At the PBE0-D3(BJ)/SMD//B3LYP-D4 level, the Zr–O bond-breaking reaction between HF2⁻ and Zr(OH)3-OSi(OH)3 (zirconium silicate in the cluster approximation) under aqueous conditions (3 further explicit waters, etchant at 1 mol/L, a path on which the metal first binds the new group) (remark: this method missed its lab check; includes the metal's uptake of water; the metal may hold too few waters; forms with a further bridge, which can be much lower, were left out) shows a free energy of the Zr–F bond-forming transition state TS1 relative to the isolated reactants at 25 °C of -6.8 kJ mol⁻¹ and a ΔG(separated reactants → transition state 2) for forming the Zr–F bond at 25 °C of -33.8 kJ mol⁻¹. At the DFT (PBEsol) level, Si diffusion along the (11-21)[1-100] symmetric tilt grain boundary in hcp Ru (remark: the same calculation in r2SCAN missed its lab check) shows a migration energy of the Si–vacancy pair on Ru sites along [1-100] of 1.39 eV and a migration energy of the Si–vacancy pair on Ru sites along [11-2-6] of 1.49 eV. At the HSE06 hybrid DFT level, the In_Si-Se_Si associate in silicon-I (in its lowest form at each charge) shows a relaxation volume in charge state 0 of 15.3 Å^3, a formation energy sensitivity to equibiaxial tensile strain in the (001) plane for the defect with charge 0, ∂E_form/∂ε of -117 meV/%, a strain derivative of the defect formation energy for uniaxial stress along [110] (tensile strain positive), charge state 0, minimum over defect orientations of -75 meV/% and a rate of change of the formation energy with uniaxial-stress tensile strain along [110], q = 0, highest value over orientations of -35 meV/%. According to RPBE//rev-vdW-DF2, bond scission in HfBr4* yielding HfBr3* + Br* on Si-terminated HfSi(210) (axes chosen so that b < c < a) (remark: this method puts whole depositions too far uphill) has an energy change of the surface reaction, each species adsorbed on its own of -0.16 eV. At the HSE06-D3(BJ)//r2SCAN+rVV10 with a CCSD(T) cluster correction level, the etch step (*Ge)Ge(OH)3 + H(g) → *Ge• + GeH(OH)3(g) (H• breaking the last Ge-Ge back bond) on Ge(111), with one H on each top Ge atom (1.25 nm² cell) (remark: not checked against measurements) shows a reaction energy from the separated reactants to the separated products of -0.76 eV, a reaction energy from the separated reactants to the adsorbed products, before desorption of -1.12 eV and an energy of the desorbed gaseous product relative to its adsorbed state of 0.37 eV. At the r2SCAN+rVV10 level, a Zn atom (in C2H5Zn; bonded to C, and to 3 O of the surface) of the adsorbed product of the step O-H* + ZnEt2 → O-ZnEt* + C2H6 on hydroxylated (001) face of monoclinic-phase HfO2 bearing 7.6 bridging OH groups per square nanometer (coverage 0.95 per nm²) (remark: the product may have lower forms) shows an internuclear distance of the zinc-carbon bond of 1.95 Å, a smallest r(Zn–O) to a substrate atom of 2.01 Å, a Zn-O bond length to surface (max) of 2.08 Å and a height relative to the topmost heavy atom of the surface before adsorption of 0.9 Å. According to B2GP-PLYP-D3(BJ)//ωB97X-D3(BJ), the gas-phase ion-pair formation e⁻ + Y(NEtMe)2(OH) → Y(NEtMe)2⁺ (rearranged) + OH⁻ + e⁻ (remark: not checked against measurements) has a thermodynamic threshold (T = 0 K) of 8.47 eV. According to PBEsol on HSE06 geometries, the Si_Al-V_N associate in wurtzite aluminum nitride [P63mc] (charge -1, spin 1/2, about Cs symmetry, nucleus: Al with 3 N at 1.93 to 1.95 Å, 2.71 Å from the atom with the most spin, mean of 2 alike) has a local spin population from Voronoi analysis of 0.167 electrons. At the ωB97M-V//ωB97X-D3(BJ) level, the gas-phase reaction Hf(MeCp)2(CH3)2 + Si(OH)(NH2)3 → Hf(OSi(NH2)3)(MeCp)2(CH3) + CH4 (second reactant: a molecular model of a silanol on nitride; surface modeled: silicon nitride) shows an Eckart tunnelling factor κ at 100 °C for the highest TS of 1.2, an Eckart tunnelling factor κ at 200 °C for the highest TS of 1.1, an Eckart tunnelling factor κ at 300 °C for the highest TS of 1.1 and an Eckart tunnelling factor κ at 400 °C for the highest TS of 1.1. At the r2SCAN+rVV10 level, an antiparallel bilayer of CdI2-type PbCl2 with its upper layer shifted 5/12 of the cell's long diagonal from AbC CbA stacking (sites lettered from the bottom, anions in capitals, AbC AcB is at 1/3) (remark: not checked against measurements) shows a relative energy ΔE (reference: AbC AcB stacking) of 17.38 meV per unit cell, an interlayer separation measured between the facing planes of atoms of 2.812 Å and a dipole potential step (upper vacuum relative to lower vacuum) of -58.6 mV. According to r2SCAN+rVV10, the reaction O-GaMe2* + Me2NNH2 → O-GaMe(NHNMe2)* + CH4 (co-reactant's ligand exchange; following O-H* + GaMe3 → O-GaMe2* + CH4; the grafted Ga is bonded to one O and one OH of the surface) on OH-terminated α-cristobalite SiO2(101) with 4.9 OH nm⁻² as single silanols (1.63 nm² cell) has an energy of the slab's highest occupied state with respect to vacuum after reaction and desorption of any gaseous byproduct of -5.94 eV, a vacuum-referenced LUMO level of the slab after the step and desorption of any gaseous product of -1.17 eV and a post-step minus pre-step surface dipole moment per cell (outward positive, any released gas excluded) of 0.74 e Å. According to ωB97X-D3(BJ), the transition state of the gas-phase abstraction Mo((CH3)3CN)2(N(CH3)2)2 + CH3 → Mo((CH3)3CN)2(CH3NCH2)(N(CH3)2) + CH4 (doublet path) has an absolute value of the imaginary frequency of 1445 cm^-1, a Hirshfeld partial charge summed over the first reactant's atoms of 0.05 e and a summed atomic spin populations Σρ_spin of the reactant 1 fragment of 0.44. At the RPBE ΔSCF on r2SCAN+rVV10 geometries level, a C atom (in C4CoO4; bonded to O and Co, and to Cu of the surface; one of 6 alike) of reacted Co2(CO)8 (split into 2 × C4CoO4 (on Cu)) on clean Cu(111) (coverage 1.14 per nm²) (remark: its lab check passed, but had no case like this; other products may be lower) shows a C 1s core-level binding energy (CLBE, Fermi-level reference, aligned to one measured peak) of 285.92 eV. According to r2SCAN molecular dynamics, the recoil ejection of GeH from the surface of Si0.5Ge0.5(100)-(2×1), with one H on each dimer atom (kick 50° from the outward normal at a random open azimuth to the group GeH as a whole, which has 2 Ge-Ge and 1 Ge-Si bonds to the surface and whose Ge lies 1.45 Å below the highest atom, 1.22 nm² cell at 0 K, one trajectory after a recoil of 9.039 eV) has a GeH displacement along the outward normal at t = 18.22 fs of 0.55 Å, a GeH displacement along the outward normal at t = 35.04 fs of 1.01 Å, a GeH displacement along the outward normal at t = 57.9 fs of 1.52 Å, a GeH displacement along the outward normal at t = 86.99 fs of 2.02 Å, a GeH displacement along the outward normal at t = 119.75 fs of 2.51 Å and a GeH displacement along the outward normal at t = 160.01 fs of 3.01 Å. According to r2SCAN+rVV10, interstitial O near the interface of amorphous HfO2 on monolayer MoS2 (0.1 Å into the monolayer MoS2 from interface 1, bonded to 1 S at charge 0, bonded to 1 H + 1 Hf at charge -2) (remark: one site in one model; a metastable level in HSE06; the same calculation in HSE06 missed its lab check) has an E(0/-1) − Ev, 1L-MoS2 of 1.71 eV. According to G0W0@ωB97X-D3(BJ)//ωB97X-D3(BJ), gaseous Ni(CO)2(NCMe) (name: (acetonitrile)dicarbonylnickel) (remark: not checked against measurements) has a negative of the energy of occupied level 13 relative to vacuum, counted from the highest, degenerate levels grouped of 17.2 eV, a negative of the energy of occupied level 14 relative to vacuum, counted from the highest, degenerate levels grouped of 19.1 eV, a negative of the energy of occupied level 15 relative to vacuum, counted from the highest, degenerate levels grouped of 24.5 eV, a negative of the energy of occupied level 16 relative to vacuum, counted from the highest, degenerate levels grouped of 28.3 eV and a negative of the energy of occupied level 17 relative to vacuum, counted from the highest, degenerate levels grouped of 35.1 eV. According to a mean-field microkinetic model on optB88-vdW//rev-vdW-DF2 (worse than guessing on published processes), Rh(211) surface under thermal ALD of Rh with [RhCl(CO)2]2, O2 and H2 supplied in turn (doses: 10 Pa for 2 s then 100 Pa for 10 s then 100 Pa for 10 s, with 5 s purges) (remark: this model missed its lab check; every site acts as a step edge in the model; the model has no sink for the precursor's carbon, so any that stays limits growth; no sign that the precursor is stable) has an upper temperature limit of the ALD window (scanned from 50 to 400 °C) of 225 °C. According to r2SCAN meta-GGA, interstitial Ta in rhombohedral LaAlO3 [R-3c] (remark: this charge state isn't settled) has a shortest Ta–O separation, defect charge +2 of 1.93 Å, a shortest Ta–O separation, defect charge +1 of 2.03 Å, a shortest Ta–O separation, defect charge 0 of 2.04 Å and a shortest Ta–O separation, defect charge -1 of 2.11 Å. According to HSE06 on r2SCAN geometries, AlP (F-43m) with a substitutional germanium concentration of 1.5×10²¹ cm⁻³ (6.25% of the phosphorus sublattice) (periodic array of neutral dopants, at the undoped r2SCAN lattice, no spin-orbit coupling) (remark: not checked against measurements; its carriers are neither clearly free nor bound; the valence band edge is ill-defined) has a theoretical mean in-gap impurity-band position ⟨EIB⟩ − E_VBM of 0.15 eV, a theoretical E_bottom(in-gap impurity band) − EV of -0.13 eV, a theoretical in-gap impurity band maximum above the valence band edge of 0.48 eV, a fractional occupancy f of the in-gap impurity band of 83 %, a fraction of the in-gap impurity band localized on Ge of 31 % and a contribution of the atoms neighboring Ge to the in-gap impurity band of 16 %. At the HSE06 hybrid DFT level, N on O's site next to P on Si's site in HfSiO4 [I41/amd] (charge +1, spin 1/2, about Cs symmetry, nucleus: O with 1 P at 1.54 Å and 2 Hf at 2.21 to 2.36 Å, 2.66 Å from the atom with the most spin, mean of 2 alike) shows an oxygen-17 hyperfine interaction tensor eigenvalue closest to zero of 2.34 MHz, a ¹⁷O HFC principal value Aii (second largest in magnitude) of 2.58 MHz, a largest-magnitude principal value of the ¹⁷O hyperfine tensor of -13.6 MHz and a core correction A1c to the ¹⁷O Fermi-contact hyperfine coupling of 4.05 MHz. According to HSE06 hybrid DFT, Hg on Sn's site in rutile SnO2 [P42/mnm] (charge 0, spin 1, about D2h symmetry, nucleus: Sn with 6 O at 2.04 to 2.07 Å, 3.23 Å from the atom with the most spin, mean of 2 alike) (remark: the isotropic part lacks core polarization) has an A(¹¹⁹Sn) principal value (smallest in magnitude) of 126 MHz, a principal ¹¹⁹Sn hyperfine coupling constant of intermediate magnitude of 130 MHz and a tin-119 hyperfine tensor eigenvalue with the largest absolute value of 131 MHz. At the ωB97M-V//ωB97X-D3(BJ) level, the gas-phase dissociation MoCl5(OSiMe3)⁺ → MoCl4(OSiMe3) + Cl⁺ (remark: not checked against measurements; far from the other functionals; the ion is at best metastable) shows a D(0 K) of 4.74 eV. At the harmonic transition-state theory on RPBE//rev-vdW-DF2 level, cleavage of Ni(CH2CHCH2)2* into Ni(CH2CHCH2)(CH2CHCH)* + H* on a NiSi2(111) slab terminated by Si and pre-covered by 5.2 CH2CHCH2 per nm² (1.15 nm² cell) (remark: the surface itself rearranges; it may split as it lands; the layer has a lower arrangement that the search missed; the layer rearranges into a higher form than its reference, and a lower one may exist; the search may have missed a lower arrangement of the layer; may be too fast, as any rise to the separated fragments isn't counted; the reactant is unbound in this method, so this means little) shows a log10 k_fwd (s⁻¹) at 200 °C of -21.4, a log10 k_fwd (s⁻¹) at 300 °C of -16.0 and a log10 k_fwd (s⁻¹) at 400 °C of -12.1. According to RPBE//rev-vdW-DF2, HCN* dissociation to CN* and H* on the Al/Co-terminated CoAl(110) surface at a preadsorbed Al coverage of 14.3 nm⁻² (0.91 nm² cell) has an activation energy (Ea) relative to the adsorbed reactant state of 1.30 eV, a reverse activation barrier from the separately adsorbed products of 1.75 eV, an apparent activation energy relative to the gas-phase reactant of 0.31 eV and a coverage-induced shift of the transition-state energy from its clean-surface value, both relative to the gas phase of 0.90 eV.